When F on O's site next to a vacancy of Ga in β-Ga2O3 (C2/m) (charge +1, spin 3/2, on the Ga site with 4 O at a mean 1.84 Å and the O site with 3 Ga at a mean 1.91 Å, about Cs symmetry, nucleus: Ga with 6 O at 1.93 to 2.07 Å, 1.99 Å from the atom with the most spin, mean of 2 alike) is calculated with DD-PBE0 on HSE06 geometries (remark: the ground state is unsure), the ⁶⁹Ga quadrupole coupling constant is 9.96 MHz and the local spin population from Voronoi analysis is -0.006 electrons.

We ran PBEsol on r²SCAN+rVV10 geometries on a freestanding (111)-oriented HfO2 thin film 5 cation layers thick, cut from the ferroelectric orthorhombic Pca2_1 phase (polar axis c, with 2 × (O replaced by NH) on each face per 45 Å² cell) (remark: not checked against measurements) and found that its E(parent bulk) − E(monoclinic P21/c bulk) is 60.0 meV per cation.

When HF2⁻-induced Si–N scission of Si(NHSiH3)(OSiH3)(OH)-NHSiH3 (SiON cluster model) in water (3 further explicit waters, etchant at 1 mol/L, associative path) is calculated with r²SCAN-D4/SMD//B3LYP-D4 (remark: this method missed its lab check; the change with temperature is unreliable; ωB97M-V's Si-N barriers are far below those from measured etch rates), the log10 of the reaction rate per bond in 1/s from the Eyring equation at 80 °C with 1 M etchant is 5.0.

We ran HISS on a Hg_C center in carbon (Fd-3m) (net spin 1 μB at charge -1 and 0 μB at charge -2) and found that its ΔQ (-1/-2) is 0.87 amu^½ Å and its largest atomic displacement between the -1 and -2 charge states is 0.05 angstrom.

When the reaction O-H* + HfCl4 → O-HfCl3* + HCl at a full inhibitor layer of (dimethylamino)trimethylsilane (bound by SiMe3(NMe2) + H* → SiC3H9* + C2H7N; 2.7 per nm²) on amorphous Al2O3 surface bearing 7.2 OH groups per nm² (1.11 nm² cell) is calculated with ωB97M-V//r²SCAN+rVV10 (remark: not checked against measurements; one patch of a glass that a learned potential made; the slab has a lower form), the transition-state energy relative to the separated reactants is -0.27 eV, the energy barrier with respect to the adsorbed state is 0.81 eV, the shift of the transition-state energy by the inhibitor, inhibited less uninhibited surface, each at its best site is 1.65 eV, the adsorbed-product state energy with respect to the isolated reactants is -0.49 eV and the reaction energy between isolated reactants and isolated products is -0.44 eV.

We ran transition-state theory on optB88-vdW//r²SCAN+rVV10 on tetrakis(dimethylamido)hafnium adsorbed on a full inhibitor layer of 1,3-dimethylimidazol-2-ylidene (bound by IMe → C5H7N2* + ½ H2; 3.4 per nm²) on pristine W(110) (1.48 nm² cell, gas at 10 Pa) (remark: not checked against measurements; with estimated vibrations) and found that its lg θ_eq for molecular adsorption at 250 °C, with no reactions considered is -7.6.

We ran LAK ΔSCF on r²SCAN geometries on an In atom (with a share of the trapped electrons; neighbours O at 2.07, 2.16, 2.25 and 2.55 Å; nearest metal Ga at 2.57 Å; 5.26 Å from the defect) at interstitial H (charge -1; as a hydroxyl; nearest metals In at 2.6 Å, Ga at 2.7 Å, In at 2.7 Å, In at 3.1 Å and Zn at 3.2 Å) in a-In–Ga–Zn–O with cation ratio In:Ga:Zn = 10:1:1 (remark: not checked against measurements; a learned potential made the glass; metals trap two of the electrons, and in HSE06 such forms are almost never as stable as charge +1; includes a lasting rearrangement of the glass; without the cell's charged background, about 0.2 eV higher per unit of positive charge) and found that its indium 3d core-level binding energy minus its mean value in the film without defects is -0.19 eV.

We ran r²SCAN on carbon interstitial migration in c-boron nitride (path: the lowest for long-range travel, charge 0) (remark: a rival form or path lies close; a doubtful electronic state; not checked against measurements) and found that its diffusion barrier at -1.5% volume change under isotropic (hydrostatic) strain is 1.826 eV, its diffusion barrier at +1.5% volume change under isotropic (hydrostatic) strain is 1.831 eV, its migration energy at -2% biaxial strain in the (001) plane for the most favorable orientation is 1.964 eV, its migration energy at +2% biaxial strain in the (001) plane for the most favorable orientation is 2.058 eV, its migration energy at -1% strain under uniaxial stress along [110], most favorable orientation is 1.829 eV and its migration energy at +1% strain under uniaxial stress along [110], most favorable orientation is 1.782 eV.